Relaxed structures from a DFT study of interstitial Ga near the interface of amorphous SiO2 on amorphous InGaZnO4 (model 2)

They can include metastable forms and reference structures, such as a clean host or a free molecule. Learned potentials proposed many of the starting structures, and made any amorphous part.

A periodic cell (Ga21In20O150Si35Zn20, charge +3), relaxed in r2SCAN:
246
Lattice="11 0 0 0 11 0 0 0 26.7144" pbc="T T T"
O 7.156 0.203 0.007
In 0.144 9.056 0.088
Zn 9.11 0.997 0.191
O 3.511 9.099 0.2
In 8.585 6.265 0.414
O 6.713 3.049 0.608
Zn 10.676 3.574 0.639
O 6.582 6.066 0.862
O 9.947 10.497 1.061
Ga 2.669 10.616 1.148
Zn 2.73 7.543 1.212
Zn 6.074 1.214 1.286
O 9.84 7.743 1.319
Ga 5.34 4.732 1.44
O 6.468 9.138 1.436
Zn 2.396 2.686 1.621
O 4.413 0.286 1.679
O 9.447 2.364 1.665
O 4.119 6.2 1.713
O 1.545 9.256 1.863
O 1.029 4.071 2.072
O 1.778 0.98 2.18
O 4.011 3.553 2.26
O 9.149 5.296 2.258
In 8.58 9.293 2.276
Zn 10.67 0.786 2.458
Zn 10.879 6.559 2.489
In 5.724 7.391 2.458
In 7.99 3.426 2.678
O 1.736 6.848 2.889
O 6.623 1.831 3.191
O 6.367 4.684 3.194
O 7.669 7.673 3.324
Ga 4.767 10.397 3.286
In 3.039 5.258 3.408
O 3.872 8.788 3.417
O 9.012 10.898 3.511
Ga 1.935 8.612 3.631
Zn 4.789 2.398 3.772
In 0.047 3.667 3.862
O 6.457 10.169 3.929
Ga 8.578 6.089 4.027
O 0.192 1.667 4.221
Zn 1.977 0.846 4.294
O 3.973 0.662 4.425
O 4.659 6.443 4.368
O 10.29 6.683 4.425
Ga 7.424 0.654 4.488
O 9.089 4.073 4.49
O 1.132 10.003 4.597
O 4.222 3.857 4.973
Ga 5.816 5.041 5.006
O 1.558 4.667 5.059
Zn 7.068 8.63 5.126
Zn 10.111 0.052 5.165
O 7.265 6.391 5.4
O 2.061 7.76 5.504
Ga 3.945 7.677 5.619
O 8.697 1.382 5.663
O 8.525 9.605 5.999
Ga 2.749 3.604 6.118
O 5.259 8.939 6.066
O 2.397 1.793 6.221
In 0.325 6.33 6.195
O 6.264 0.979 6.254
O 6.784 4.155 6.38
Ga 1.195 9.477 6.423
In 4.429 0.036 6.481
In 9.107 3.244 6.509
O 0.082 10.957 6.884
O 9.528 5.293 7.144
Ga 7.696 5.734 7.148
O 4.322 6.627 7.12
O 2.813 9.855 7.21
Zn 7.98 0.36 7.312
O 10.934 8.276 7.33
Ga 0.947 1.474 7.403
Zn 6.253 2.595 7.429
O 0.018 3.064 7.409
Ga 9.055 8.76 7.539
Zn 5.777 7.868 7.714
O 3.044 4.126 7.822
O 7.734 7.494 7.874
O 8.124 2.267 8.165
O 1.175 6.021 8.156
Ga 3.111 5.984 8.359
O 4.472 0.642 8.566
O 8.416 10.044 8.748
Zn 3.414 2.494 8.84
Zn 0.137 4.44 8.82
O 7.205 5.256 8.964
O 1.742 1.395 9.058
O 5.492 3.022 9.117
Ga 0.68 7.791 9.178
In 3.479 9.795 9.203
O 5.32 8.784 9.271
O 2.583 7.735 9.476
O 4.231 5.771 9.844
Ga 8.66 6.026 9.837
O 10.057 7.206 9.786
Ga 8.636 2.611 9.895
Ga 5.709 4.652 9.93
Zn 9.818 10.507 10.031
O 10.038 1.443 10.086
O 0.507 9.512 10.059
O 9.471 4.32 10.214
In 5.215 1.319 10.527
Ga 0.761 1.942 10.499
In 6.933 8.933 10.507
O 1.028 3.808 10.729
O 3.632 2.654 10.822
Ga 3.773 7.109 11.146
O 3.476 10.667 11.093
O 7.396 2.096 11.17
O 7.876 7.062 11.17
O 6.048 10.647 11.457
Ga 2.717 3.959 11.626
O 8.68 9.746 11.554
O 5.989 4.737 11.739
In 1.558 10.111 11.771
Zn 10.545 4.571 11.968
O 5.36 7.886 11.967
O 0.896 1.101 12.107
O 3.019 5.704 12.228
In 9.625 7.976 12.233
O 2.75 8.3 12.23
O 10.867 6.369 12.452
In 7.593 0.402 12.581
Zn 6.951 3.377 12.703
In 6.71 6.38 12.845
In 4.375 9.685 12.844
Zn 1.5 7.042 13.105
O 0.296 9.04 13.301
O 2.526 3.429 13.38
O 6.156 1.882 13.559
O 8.098 4.732 13.556
O 10.359 3.502 13.658
O 8.212 7.564 13.842
O 2.411 10.477 13.828
O 9.021 0.803 13.895
In 0.947 2.078 13.917
In 3.438 5.025 14.286
O 5.603 10.523 14.271
O 5.26 6.142 14.441
Si 1.102 9.834 14.513
Si 9.173 4.114 14.633
Si 5.595 1.042 14.847
O 0.148 0.053 15.043
O 2.1 6.476 14.984
Si 9.502 0.028 15.203
O 4.125 1.565 15.3
O 8.876 9.557 15.312
Si 8.14 8.135 15.364
O 8.321 3.057 15.511
O 3.972 8.168 15.597
O 1.617 2.513 15.747
Si 5.265 7.192 15.718
O 6.558 8.122 15.738
O 9.826 5.095 15.762
O 1.392 8.872 15.765
Si 2.459 7.696 16.013
O 6.582 1.226 16.134
Si 3.124 2.429 16.213
O 3.833 4.003 16.23
O 8.842 7.309 16.54
O 9.166 0.813 16.566
Si 7.979 1.909 16.595
O 5.082 6.223 17.002
Si 9.349 5.89 17.101
Si 4.624 4.757 17.499
O 2.454 7.338 17.573
O 3.097 1.958 17.74
O 5.886 3.895 17.942
O 8.171 5.134 17.916
O 7.979 2.497 18.107
O 10.507 6.181 18.184
O 0.628 0.89 18.491
Si 7.37 3.911 18.592
O 3.638 4.837 18.75
Si 1.958 1.797 18.869
Si 2.487 7.881 19.099
O 2.804 9.46 19.184
O 1.399 3.233 19.348
O 9.771 9.832 19.252
Si 10.752 0.1 19.616
Si 10.784 6.56 19.736
O 1.078 7.512 19.779
O 2.816 1.026 20.021
O 3.606 7.115 19.972
O 7.321 4.061 20.217
Si 3.731 5.532 20.215
Si 2.464 10.493 20.397
O 9.812 1.116 20.5
O 9.62 7.449 20.456
O 0.018 5.169 20.553
Si 9.229 9.016 20.579
O 0.876 10.476 20.617
Si 1.194 4.062 20.715
O 5.148 5.327 20.921
O 7.625 9.089 20.905
O 2.558 4.863 21.098
Si 6.386 4.49 21.47
O 3.191 10.044 21.745
O 0.9 2.951 21.855
O 9.79 9.913 21.87
Si 9.373 0.518 21.953
O 7.773 0.392 22.271
O 5.849 3.187 22.269
Si 7.219 9.84 22.3
O 5.641 9.797 22.533
O 7.114 5.441 22.588
O 4.417 1.081 22.898
Si 4.228 10.481 22.872
O 10.043 1.485 23.075
Si 0.414 2.351 23.252
Si 4.996 2.458 23.408
O 9.466 5.035 23.557
O 7.882 9.082 23.577
Si 7.962 5.439 23.94
O 3.749 3.394 23.953
O 1.42 1.351 24.063
O 0.806 6.208 24.241
O 0.397 3.603 24.293
O 3.643 10.011 24.305
Si 10.722 5.033 24.578
O 5.937 2.253 24.756
O 8.183 6.82 24.811
Si 8.705 8.421 24.763
O 3.336 7.464 24.853
O 10.258 8.663 24.944
O 7.295 4.475 25.097
Si 2.012 6.587 25.271
Si 4.007 8.885 25.395
Si 3.33 3.76 25.461
O 5.633 9.035 25.552
Si 1.308 1.361 25.683
O 2.518 5.095 25.733
Si 6.281 3.435 25.798
O 10.16 5.057 26.139
O 2.52 2.5 26.209
O 4.788 4.08 26.218
O 8.082 8.84 26.223
O 10.886 1.884 26.263
O 1.642 10.908 26.296
O 1.355 7.287 26.564
Si 6.709 9.61 26.61

A periodic cell (Ga21In20O150Si35Zn20, charge +2, net moment 1 μB), relaxed in r2SCAN:
246
Lattice="11 0 0 0 11 0 0 0 26.7144" pbc="T T T"
In 10.964 9.12 0.083
Zn 9.115 1.389 0.191
O 3.485 8.956 0.15
In 8.496 6.171 0.401
Zn 6.037 0.616 0.6
Zn 10.83 3.676 0.697
O 6.758 9.772 0.689
O 6.76 4.249 0.839
O 9.706 10.683 0.921
O 6.514 7.143 0.984
Ga 2.623 10.524 1.049
Zn 2.583 7.482 1.177
Ga 4.987 4.608 1.287
O 9.661 7.91 1.361
O 4.374 0.267 1.479
Zn 2.454 2.561 1.661
O 4.045 6.121 1.71
O 9.577 2.594 1.827
O 1.428 9.242 1.779
O 1.752 0.884 2.123
O 1.192 4.057 2.121
O 9.102 5.426 2.229
In 8.376 9.447 2.252
Zn 10.618 0.791 2.405
O 3.985 3.513 2.41
Zn 10.687 6.842 2.617
In 7.883 3.569 2.653
O 1.605 6.898 2.879
In 5.503 7.261 2.881
O 3.837 8.838 3.202
Ga 4.717 10.484 3.165
O 6.632 2.059 3.308
In 2.804 5.215 3.399
O 7.499 7.822 3.506
O 9.012 10.95 3.525
O 6.626 5.248 3.603
Ga 1.884 8.664 3.574
O 6.469 10.291 3.661
In 10.941 3.639 3.772
Zn 4.847 2.448 3.936
Ga 8.379 6.116 3.941
Zn 1.962 0.862 4.245
O 0.202 1.665 4.182
O 3.941 0.696 4.335
Ga 7.399 0.782 4.446
O 9.053 4.15 4.467
O 4.326 6.435 4.474
O 10.03 6.811 4.502
O 1.143 10.046 4.572
Zn 10.12 0.174 5.137
O 1.465 4.645 5.068
O 4.269 3.854 5.16
Zn 6.915 8.824 5.16
Ga 5.662 5.203 5.293
O 1.871 7.789 5.479
O 8.672 1.421 5.668
Ga 3.709 7.734 5.747
O 5.045 9.042 5.913
O 6.694 6.757 6.039
Ga 2.675 3.608 6.14
O 8.357 9.652 6.116
O 6.195 1.01 6.18
O 2.395 1.763 6.231
In 0.195 6.344 6.199
In 4.313 0.109 6.444
O 6.854 4.215 6.409
Ga 1.128 9.486 6.414
In 9.06 3.297 6.48
O 0.034 10.974 6.857
O 9.48 5.311 7.141
O 4.126 6.636 7.157
O 2.767 9.794 7.192
Zn 7.928 0.4 7.303
Ga 7.666 5.768 7.308
Ga 0.906 1.486 7.404
Zn 6.232 2.628 7.387
O 10.981 3.075 7.39
O 10.898 8.312 7.393
Zn 5.753 7.778 7.519
Ga 9.066 8.84 7.589
O 2.904 4.099 7.866
O 8.089 2.293 8.151
O 1.095 6.06 8.178
O 8.135 7.418 8.304
Ga 3 5.937 8.418
O 4.438 0.622 8.535
Zn 3.379 2.474 8.85
Zn 0.109 4.444 8.82
O 8.408 10.129 8.79
O 5.457 8.783 9.038
O 1.697 1.407 9.053
O 5.434 3.021 9.073
O 7.159 5.254 9.057
In 3.565 9.714 9.149
Ga 0.684 7.825 9.226
O 2.596 7.728 9.523
Ga 8.699 6.172 9.787
Ga 8.612 2.681 9.871
O 4.142 5.692 9.876
Ga 5.662 4.623 9.957
O 0.531 9.585 9.996
O 10.004 1.504 10.109
Zn 9.839 10.566 10.063
O 9.474 4.383 10.164
O 10.297 7.099 10.162
In 7.031 8.943 10.347
In 5.226 1.3 10.483
Ga 0.736 1.966 10.501
O 3.628 2.608 10.832
O 1.032 3.82 10.752
O 3.511 10.594 11.037
O 7.369 2.125 11.137
Ga 3.71 7.067 11.159
O 7.879 7.103 11.171
O 6.088 10.608 11.35
O 8.728 9.737 11.538
Ga 2.728 3.928 11.637
In 1.581 10.106 11.725
O 5.911 4.716 11.776
Zn 10.542 4.635 11.932
O 5.314 7.857 11.865
O 0.913 1.091 12.083
In 9.652 7.937 12.246
O 2.966 5.681 12.252
O 2.712 8.267 12.261
In 7.61 0.381 12.497
Zn 6.93 3.367 12.707
O 10.786 6.295 12.788
In 6.697 6.393 12.788
In 4.394 9.634 12.777
Zn 1.47 7.023 13.156
O 0.302 9.059 13.266
O 2.572 3.395 13.396
O 6.143 1.83 13.504
O 8.094 4.728 13.527
O 10.348 3.46 13.613
O 8.165 7.575 13.826
O 2.438 10.483 13.782
O 9.003 0.75 13.858
In 0.949 2.076 13.89
O 5.607 10.465 14.208
In 3.457 5.029 14.273
O 5.269 6.182 14.41
Si 1.13 9.84 14.464
Si 9.178 4.091 14.584
Si 5.597 0.98 14.788
O 0.169 0.053 14.995
O 2.151 6.47 15.041
Si 9.525 10.99 15.154
O 4.141 1.503 15.289
O 8.932 9.512 15.32
O 8.294 3.024 15.432
Si 8.156 8.11 15.355
O 4.009 8.2 15.605
O 1.623 2.455 15.735
Si 5.286 7.203 15.706
O 1.421 8.886 15.724
O 9.842 5.017 15.759
O 6.588 8.116 15.792
Si 2.497 7.728 16.019
O 6.603 1.145 16.063
Si 3.136 2.384 16.179
O 3.844 3.96 16.181
O 9.198 0.794 16.509
Si 7.988 1.86 16.505
O 8.88 7.256 16.502
O 5.077 6.196 16.96
Si 9.361 5.837 17.077
Si 4.615 4.731 17.445
O 2.486 7.44 17.594
O 3.11 1.938 17.721
O 5.864 3.856 17.896
O 8.159 5.09 17.867
O 7.972 2.441 18.014
O 10.492 6.131 18.196
O 0.653 0.841 18.473
Si 7.365 3.844 18.506
O 3.599 4.843 18.671
Si 1.964 1.782 18.843
Si 2.497 7.914 19.137
O 1.379 3.212 19.314
O 2.866 9.473 19.325
O 9.78 9.802 19.279
Si 10.766 0.077 19.606
Si 10.797 6.546 19.734
O 1.062 7.54 19.756
O 2.812 1.056 20.032
O 3.583 7.091 19.993
O 7.336 3.914 20.128
Si 3.75 5.505 20.148
O 9.834 1.111 20.468
O 9.634 7.424 20.474
Si 2.47 10.543 20.482
O 0.082 5.171 20.567
Si 9.24 8.99 20.612
O 0.876 10.482 20.641
Si 1.233 4.032 20.697
O 5.228 5.334 20.729
O 7.644 9.042 20.974
O 2.627 4.79 21.061
Si 6.311 4.312 21.308
O 0.938 2.917 21.837
Si 9.376 0.531 21.921
O 5.522 3.033 21.903
O 9.781 9.915 21.895
O 3.123 10.227 21.903
O 7.764 0.452 22.155
Si 7.203 9.91 22.291
O 5.613 9.854 22.399
O 7.03 5.047 22.552
O 10.056 1.479 23.047
Si 4.27 10.52 22.969
Si 0.455 2.293 23.225
O 4.531 1.069 23.274
Si 5.029 2.574 23.356
O 9.403 4.56 23.577
O 7.776 9.359 23.718
Si 8.003 5.332 23.769
O 8.495 6.867 23.791
O 3.73 3.437 23.911
O 1.413 1.257 24.045
O 0.649 6.077 24.229
O 0.518 3.515 24.304
O 6.198 2.79 24.45
O 3.815 9.906 24.389
Si 8.73 8.321 24.481
Si 10.648 4.838 24.567
O 3.035 7.395 24.701
O 10.179 8.798 24.901
O 7.385 4.847 25.265
Si 1.828 6.473 25.272
Si 3.899 8.625 25.335
Si 3.331 3.683 25.439
O 5.473 8.212 25.44
Si 1.303 1.332 25.668
O 2.534 5.042 25.757
Si 6.557 3.46 25.927
O 7.985 7.963 25.932
O 10.115 4.979 26.126
O 2.55 2.409 26.178
O 1.57 10.845 26.24
O 10.955 1.963 26.314
O 4.794 3.793 26.27
O 7.196 1.989 26.578
O 1.188 7.204 26.557
Si 6.548 8.36 26.619

A periodic cell (Ga21In20O150Si35Zn20, charge +2, net moment 1 μB), relaxed in r2SCAN:
246
Lattice="11 0 0 0 11 0 0 0 26.7144" pbc="T T T"
O 1.409 6.991 -0.001
O 6.995 1.437 0.09
In 8.559 6.112 0.125
In 0.095 9.04 0.065
Zn 8.97 1.011 0.197
O 3.505 8.996 0.223
Zn 10.569 3.387 0.537
O 6.75 3.957 0.701
O 6.735 7.072 0.851
O 6.938 9.644 1.003
O 9.817 10.479 1.02
O 9.893 7.611 1.204
Ga 2.564 10.522 1.177
Zn 2.849 7.531 1.332
Zn 6.137 0.382 1.512
Zn 0.273 6.167 1.549
Zn 2.243 2.616 1.627
Ga 5.121 4.405 1.606
O 9.407 2.343 1.727
O 4.215 6.022 1.681
O 4.268 0.03 1.828
O 1.412 9.17 1.845
O 0.896 4.118 1.919
O 9.05 5.246 1.996
O 1.642 0.908 2.159
In 8.669 9.158 2.279
Zn 10.54 0.742 2.458
O 3.783 3.43 2.516
In 7.901 3.466 2.658
O 1.705 6.749 2.803
In 5.821 7.005 2.769
O 6.544 1.833 3.153
O 6.262 4.832 3.249
In 2.948 5.23 3.489
O 7.743 7.587 3.527
Ga 4.509 10.222 3.501
O 8.91 10.809 3.534
Ga 9.008 6.151 3.657
Ga 1.496 8.469 3.663
O 3.474 8.729 3.674
In 0.043 3.65 3.794
O 6.33 10.13 3.779
Zn 4.765 2.311 3.957
O 0.119 1.67 4.201
Zn 1.855 0.787 4.299
O 9.112 4.265 4.357
O 4.477 6.412 4.414
O 10.433 6.941 4.4
O 3.824 0.638 4.488
Ga 7.326 0.637 4.452
O 0.871 9.998 4.61
O 1.538 4.602 5.042
Zn 10.036 0.091 5.157
O 4.301 3.779 5.208
Ga 5.688 5.128 5.214
Zn 6.929 8.688 5.187
O 1.799 7.778 5.534
Ga 3.694 7.814 5.514
O 8.618 1.454 5.567
O 6.614 6.745 6.02
O 5.035 9.069 5.976
O 8.342 9.651 6.106
O 6.169 1.015 6.171
Ga 2.689 3.581 6.175
In 0.225 6.382 6.234
O 2.315 1.772 6.269
O 6.921 4.2 6.292
In 9.06 3.31 6.425
In 4.298 0.101 6.535
Ga 1.063 9.508 6.467
O 10.946 0.002 6.918
O 9.47 5.341 7.01
O 3.974 6.69 7.017
Ga 7.677 5.818 7.235
O 2.682 9.877 7.244
Zn 7.909 0.425 7.286
Zn 6.232 2.668 7.339
Ga 0.85 1.497 7.444
O 10.939 3.098 7.406
Zn 5.573 7.739 7.5
O 10.867 8.337 7.453
Ga 9.04 8.869 7.61
O 2.874 4.125 7.888
O 8.086 2.302 8.106
O 1.062 6.064 8.204
O 8.147 7.414 8.281
Ga 2.979 5.991 8.373
O 4.424 0.633 8.583
O 8.358 10.153 8.791
Zn 3.354 2.499 8.875
Zn 0.143 4.432 8.853
O 5.415 3.056 9.013
O 7.175 5.232 8.973
O 5.403 8.756 9.04
O 1.673 1.441 9.081
In 3.525 9.725 9.18
Ga 0.654 7.841 9.255
O 2.56 7.747 9.526
Ga 8.601 2.693 9.833
O 4.184 5.78 9.8
Ga 8.678 6.172 9.759
Ga 5.661 4.659 9.901
O 0.484 9.59 10.047
O 9.981 1.509 10.11
O 9.465 4.387 10.147
Zn 9.793 10.573 10.073
O 10.276 7.088 10.177
In 6.978 8.938 10.348
In 5.256 1.345 10.471
Ga 0.704 1.967 10.533
O 3.666 2.652 10.839
O 1.022 3.822 10.767
O 7.353 2.129 11.098
Ga 3.713 7.083 11.145
O 7.856 7.1 11.143
O 3.478 10.609 11.06
O 6.065 10.626 11.331
O 8.692 9.729 11.539
Ga 2.72 3.93 11.654
O 5.942 4.739 11.716
In 1.56 10.114 11.755
Zn 10.529 4.653 11.932
O 5.315 7.884 11.864
O 0.901 1.105 12.115
O 2.997 5.685 12.231
In 9.645 7.937 12.23
O 2.712 8.269 12.263
In 7.581 0.371 12.507
Zn 6.948 3.391 12.663
O 10.794 6.308 12.789
In 6.693 6.404 12.776
In 4.381 9.653 12.785
Zn 1.466 7.054 13.179
O 0.306 9.053 13.3
O 2.551 3.425 13.413
O 6.165 1.869 13.488
O 8.097 4.743 13.516
O 10.344 3.475 13.611
O 9.002 0.757 13.838
O 8.172 7.577 13.814
O 2.443 10.481 13.802
In 0.937 2.098 13.919
O 5.643 10.505 14.174
In 3.45 5.06 14.279
O 5.271 6.201 14.396
Si 1.133 9.849 14.491
Si 9.178 4.114 14.584
Si 5.615 1.018 14.77
O 0.168 0.073 14.995
Si 9.521 0.005 15.141
O 2.159 6.503 15.067
O 4.148 1.533 15.238
Si 8.168 8.117 15.342
O 8.942 9.521 15.301
O 8.303 3.05 15.438
O 4.024 8.229 15.588
O 9.858 5.043 15.746
Si 5.297 7.225 15.693
O 1.644 2.483 15.752
O 6.599 8.137 15.771
O 1.433 8.913 15.763
Si 2.522 7.762 16.048
O 6.601 1.184 16.057
Si 3.167 2.409 16.162
O 3.88 3.982 16.174
O 9.191 0.805 16.495
Si 7.992 1.884 16.51
O 8.885 7.268 16.496
O 5.091 6.222 16.948
Si 9.402 5.862 17.077
Si 4.658 4.75 17.442
O 2.564 7.497 17.625
O 3.181 1.94 17.694
O 5.926 3.899 17.88
O 8.23 5.101 17.894
O 7.995 2.453 18.021
O 10.554 6.182 18.168
O 0.758 0.786 18.436
Si 7.413 3.866 18.526
O 3.659 4.838 18.683
Si 2.034 1.769 18.812
Si 2.58 7.918 19.189
O 1.418 3.188 19.281
O 9.873 9.776 19.282
O 2.979 9.463 19.433
Si 10.861 0.055 19.586
Si 10.861 6.553 19.722
O 1.133 7.538 19.776
O 2.9 1.081 20.003
O 3.651 7.058 20.024
O 7.388 3.931 20.143
Si 3.808 5.469 20.176
O 9.917 1.137 20.37
O 0.135 5.154 20.518
O 9.703 7.424 20.473
Si 2.564 10.592 20.526
Si 9.302 8.988 20.625
Si 1.271 4.003 20.669
O 0.966 10.514 20.66
O 5.263 5.277 20.795
O 7.711 9.024 21.01
O 2.665 4.747 21.058
Si 6.481 4.428 21.389
Si 9.371 0.596 21.803
O 0.981 2.887 21.812
O 7.746 0.521 21.922
O 9.82 9.989 21.862
O 3.228 10.421 21.965
O 5.824 3.161 22.166
Si 7.257 9.984 22.263
O 7.294 5.345 22.425
O 5.676 9.775 22.424
O 9.993 1.551 22.954
Si 4.398 10.53 23.039
Si 0.436 2.259 23.179
O 4.893 1.022 23.412
Si 5.271 2.566 23.53
O 9.642 4.97 23.474
O 8.744 7.349 23.465
Si 8.25 5.807 23.632
O 7.905 9.744 23.752
O 1.326 1.152 24.003
O 3.882 3.267 24.084
O 0.505 3.454 24.276
O 0.993 6.006 24.312
Si 8.891 8.649 24.414
O 3.814 9.879 24.4
Si 10.831 4.886 24.531
O 6.395 2.851 24.699
O 3.294 7.309 24.905
O 10.365 9.065 24.86
O 7.636 5.556 25.095
Si 2.126 6.318 25.415
Si 4.018 8.676 25.436
O 5.617 8.465 25.547
Si 1.147 1.171 25.62
Si 3.353 3.414 25.584
O 2.793 4.884 25.896
O 8.174 8.246 25.863
O 10.331 4.948 26.108
O 10.715 1.71 26.162
O 2.289 2.308 26.2
Si 6.295 2.815 26.3
O 1.552 10.755 26.289
O 4.65 3.104 26.596
Si 6.764 8.429 26.651

A periodic cell (Ga21In20O150Si35Zn20, charge +1), relaxed in r2SCAN:
246
Lattice="11 0 0 0 11 0 0 0 26.7144" pbc="T T T"
O 3.454 9.108 0.137
In 0.07 9.222 0.095
Zn 8.967 1.196 0.206
O 6.947 1.462 0.274
In 9.51 6.257 0.365
O 6.934 4.003 0.482
O 6.383 6.986 0.589
Zn 10.906 3.353 0.666
O 9.702 10.606 1.022
O 6.708 9.542 1.075
Ga 2.597 10.58 1.119
Zn 2.603 7.576 1.214
O 9.94 7.97 1.522
Zn 6.103 0.383 1.602
O 3.89 6.265 1.702
Zn 2.48 2.526 1.832
O 9.489 2.47 1.756
O 1.496 9.231 1.843
O 4.239 0.084 1.88
O 1.623 0.886 2.148
O 1.11 4.01 2.108
In 8.451 9.301 2.312
O 9.3 5.381 2.352
Zn 10.539 0.777 2.47
In 7.882 3.506 2.582
In 5.652 6.702 2.603
O 3.714 3.392 2.92
Zn 10.684 6.793 2.898
O 1.529 6.894 3.02
In 2.814 5.228 3.198
O 6.607 1.935 3.259
O 7.441 7.647 3.413
Ga 4.527 10.268 3.534
O 6.728 5.069 3.608
O 8.929 10.863 3.581
Ga 1.696 8.661 3.669
O 3.577 8.732 3.744
O 6.358 10.258 3.745
In 10.987 3.667 3.812
Ga 8.418 5.982 3.993
Zn 4.833 2.386 4.082
O 0.123 1.673 4.216
Zn 1.891 0.883 4.337
O 4.429 6.253 4.426
Ga 7.365 0.706 4.514
O 9.083 4.073 4.503
O 3.849 0.644 4.554
O 0.949 10.048 4.649
O 9.912 6.853 4.701
O 1.505 4.67 5.094
Zn 6.899 8.687 5.115
Zn 10.094 0.126 5.18
Ga 5.688 5.139 5.356
Ga 3.72 7.701 5.496
O 4.53 3.641 5.615
O 1.799 7.791 5.603
O 8.653 1.381 5.699
O 5.055 9.01 5.962
O 6.698 6.733 6.057
O 8.298 9.595 6.101
O 6.191 0.993 6.208
Ga 2.722 3.636 6.154
O 2.288 1.83 6.253
In 0.239 6.347 6.261
O 7.002 4.234 6.42
In 4.341 0.054 6.549
In 9.047 3.272 6.512
Ga 1.098 9.485 6.498
O 10.982 10.973 6.947
O 4.041 6.639 7.037
O 9.533 5.309 7.201
Zn 7.888 0.41 7.335
Zn 6.15 2.697 7.305
Ga 7.722 5.802 7.329
O 2.708 9.892 7.276
Ga 0.876 1.488 7.448
O 10.898 3.036 7.503
Zn 5.621 7.752 7.49
O 10.865 8.323 7.472
Ga 9.037 8.843 7.581
O 2.797 4.121 7.914
O 8.024 2.281 8.169
O 1.085 6.088 8.242
Ga 2.997 5.965 8.379
O 8.155 7.421 8.351
O 4.446 0.626 8.588
Zn 0.112 4.456 8.831
O 8.377 10.13 8.79
Zn 3.35 2.506 8.873
O 5.392 3.063 9.026
O 5.424 8.756 9.036
O 1.693 1.407 9.093
O 7.182 5.243 9.065
In 3.546 9.722 9.193
Ga 0.667 7.825 9.26
O 2.588 7.751 9.538
O 4.181 5.757 9.816
Ga 8.71 6.16 9.811
Ga 8.603 2.689 9.852
Ga 5.659 4.643 9.935
O 0.508 9.578 10.042
Zn 9.824 10.557 10.046
O 9.971 1.493 10.156
O 9.469 4.374 10.198
O 10.31 7.072 10.225
In 7.023 8.924 10.313
In 5.267 1.339 10.461
Ga 0.705 1.961 10.518
O 1.024 3.808 10.776
O 3.663 2.624 10.851
O 7.35 2.134 11.117
Ga 3.705 7.077 11.132
O 3.493 10.603 11.069
O 7.873 7.099 11.178
O 6.09 10.608 11.309
O 8.722 9.716 11.527
Ga 2.719 3.914 11.643
O 5.901 4.721 11.762
In 1.571 10.106 11.753
Zn 10.545 4.644 11.938
O 5.31 7.86 11.853
O 0.909 1.089 12.102
O 2.975 5.678 12.217
In 9.649 7.927 12.255
O 2.71 8.258 12.265
In 7.619 0.369 12.457
Zn 6.928 3.373 12.686
O 10.778 6.285 12.836
In 6.684 6.396 12.777
In 4.396 9.629 12.761
Zn 1.46 7.037 13.157
O 0.311 9.04 13.298
O 2.549 3.417 13.408
O 6.183 1.812 13.473
O 8.074 4.721 13.542
O 10.329 3.446 13.6
O 9.005 0.69 13.839
O 8.16 7.553 13.829
O 2.45 10.464 13.803
In 0.932 2.082 13.895
In 3.454 5.061 14.246
O 5.615 10.453 14.182
O 5.263 6.211 14.399
Si 1.145 9.83 14.488
Si 9.169 4.075 14.581
Si 5.61 0.97 14.746
O 0.179 0.05 14.995
O 2.155 6.488 15.04
Si 9.538 10.945 15.136
O 4.153 1.533 15.19
O 8.993 9.451 15.324
O 8.306 2.985 15.416
Si 8.162 8.079 15.359
O 4.012 8.215 15.624
O 1.631 2.46 15.728
Si 5.292 7.223 15.704
O 9.85 4.987 15.757
O 6.592 8.14 15.786
O 1.428 8.892 15.764
O 6.595 1.116 16.036
Si 2.505 7.729 16.04
Si 3.162 2.396 16.11
O 3.854 3.977 16.134
O 9.19 0.738 16.488
Si 7.99 1.812 16.477
O 8.838 7.197 16.512
O 5.098 6.202 16.948
Si 9.389 5.803 17.085
Si 4.67 4.713 17.393
O 3.183 1.9 17.632
O 2.51 7.409 17.607
O 5.947 3.829 17.724
O 8.241 5.025 17.917
O 7.994 2.369 17.988
O 10.543 6.145 18.166
O 0.726 0.752 18.346
Si 7.388 3.773 18.464
Si 2.003 1.737 18.722
O 3.717 4.765 18.666
O 1.406 3.177 19.162
Si 2.555 7.86 19.161
O 9.827 9.726 19.217
O 2.954 9.41 19.356
Si 10.825 0.01 19.492
Si 10.842 6.508 19.724
O 1.123 7.482 19.784
O 2.859 1.042 19.914
O 3.642 7.009 19.981
O 7.268 3.77 20.063
Si 3.815 5.423 20.15
O 9.888 1.103 20.264
Si 2.529 10.553 20.436
O 0.115 5.094 20.503
O 9.686 7.395 20.461
Si 1.267 3.94 20.584
Si 9.267 8.96 20.584
O 0.932 10.46 20.555
O 5.258 5.266 20.799
O 2.652 4.691 20.993
O 7.678 9 20.989
Si 6.52 4.434 21.329
Si 9.346 0.579 21.706
O 1.006 2.745 21.651
O 7.723 0.52 21.812
O 9.801 9.978 21.79
O 3.193 10.385 21.869
O 7.562 5.427 22.043
Si 7.224 10.004 22.217
O 5.936 3.3 22.312
O 5.642 9.843 22.394
O 9.981 1.527 22.845
Si 4.34 10.609 22.956
Si 0.429 2.224 23.055
O 4.768 1.139 23.218
Si 8.073 5.885 23.497
O 8.65 7.395 23.513
Si 5.246 2.624 23.578
O 7.89 9.808 23.698
O 9.379 4.993 23.88
O 1.301 1.183 23.964
O 0.45 3.514 24
O 3.902 3.38 24.14
O 0.913 6.06 24.204
O 3.732 10.011 24.326
Si 10.835 4.879 24.528
O 6.856 5.647 24.541
Si 8.803 8.71 24.457
O 6.346 2.673 24.792
O 3.189 7.428 24.818
O 10.286 9.081 24.909
Si 2.014 6.433 25.347
Si 3.926 8.785 25.346
O 5.538 8.608 25.416
Si 1.13 1.275 25.583
Si 3.349 3.537 25.649
O 2.745 5.023 25.848
O 8.059 8.408 25.897
O 10.685 1.802 26.099
O 2.214 2.434 26.155
O 10.761 4.803 26.154
Ga 7.278 5.624 26.288
O 1.509 10.858 26.275
Si 6.183 2.782 26.396
O 4.582 3.067 26.649
O 1.222 7.198 26.558
Si 6.606 8.455 26.59
